First-principles data

HSE06 (partly with r²SCAN force constants) + T-matrix and Boltzmann transport run on β-gallium oxide, vanadium incorporated on the Ga sublattice, octahedrally coordinated Ga site, q = +2, defect density 1e20 cm⁻³, without phonon-carrier scattering (remark: the same calculation in r2SCAN missed its lab check on dopants that give free carriers; the defect's scattering is probably a little low; the change in the bonds probably reaches beyond the atoms calculated; the longest shear waves are probably too slow) finished: average defect scattering rate of 1 THz phonons from the force-constant difference alone = 1.5 ns⁻¹